Simulation summary

Q: What does r2SCAN meta-GGA give for Nb2MoO8 (P1)?
A: The effective mass of electrons is 1.12 m₀.

Q: What does MS1 give for ZrMo2Se8 (P-3m1)?
A: The effective mass of electrons is 0.70 m₀.

Q: What does HSE06 hybrid DFT give for Ca3S2BrCl (Cm)?
A: The effective mass of electrons is 0.59 m₀.

Q: What does r2SCAN meta-GGA give for Na2ZnGeS3Te (Cm)?
A: The effective mass of electrons is 0.27 m₀.

Q: What does vdW-DF-C09 give for Cd3HgZn2Se6 (P1)?
A: The effective mass of electrons is 0.05 m₀.

Task: estimate the TASK result for Hf2N2Se (Immm) (remark: doubtful).
Answer: effective mass of electrons 0.46 m₀

Q: What does MGGAC give for TiIrP (F-43m)?
A: The effective mass of electrons is 0.59 m₀.

Q: What does SCAN+rVV10 give for ScBiSb2Te6 (R3m)?
A: The effective mass of electrons is 1.06 m₀.

Task: estimate the DFT (PBEsol) result for AlPS2Te2 (P1).
Answer: effective mass of electrons 0.75 m₀

Task: estimate the DFT-LDA result for magnesium metasilicate (P2_1/m).
Answer: effective mass of electrons 0.45 m₀

Task: estimate the r2SCAN meta-GGA result for BeHgMnTe3 (Imm2) (remark: not the ground state).
Answer: effective mass of electrons 0.25 m₀

Q: What does DFT-LDA give for Ba2GeO4 (Ama2)?
A: The effective mass of electrons is 0.39 m₀.